DFT results

| formula | symmetry | theory | formation energy [eV/atom] |
|---|---|---|---|
| GaIn3O6 | R3 | MACE-MPA-0 (machine-learned potential) | -1.77 |